DFT results

Zn5S3SeTe [R3m] (-2.4% biaxial strain in the (0001) plane) was studied in DFT-PBE, where its strain perpendicular to the (0001) plane equals 1.452 %.

MoReS₂Te₂ [P3m1] ((0001) in-plane biaxial strain of -4.5%) was studied in PBE+D3(BJ), where its strain perpendicular to the (0001) plane equals 3.151 %.